First-principles data

At the vdW-DF-C09 level, NaBaSb in No. 216 shows an average volume per atom of 40 Å³/atom.